First-principles data

Formula, Symmetry, Theory, Result
rubidium gallium fluoride Rb3GaF6, P-1, DD-r2SCANH, calculated largest spacing between adjacent energy levels near the Fermi level 11.94 eV; calculated E_LUMO − E_HOMO 11.94 eV
titanium platinum phosphide TiPt5P, P4/mmm, BEEF-vdW, electronic density of states near the Fermi level (within about 0.4 eV) 0.645 states/eV per atom